compound & symmetry & case & method & result \\
\hline
CdCo2F6 & P-31m & (10-11) surface, 13.2 Å film & r2SCAN & surface energy per unit area 0.57 J m⁻² \\
GaInSSe(100) & Pmn2$_1$, No. 31 & slab thickness = 11.7 Å & LDA & CBM depth below vacuum 4.74 eV \\
Ir$_2$P$_3$N & P2$_1$, No. 4 & - & PBEsol & ΔH$_f$ -0.38 eV per atom \\
ZnCu$_4$La$_5$(110) & P4/mmm, No. 123 & slab thickness = 10.2 Å & MACE-MPA-0 (machine-learned potential) & surface energy per unit area 0.66 J m⁻² \\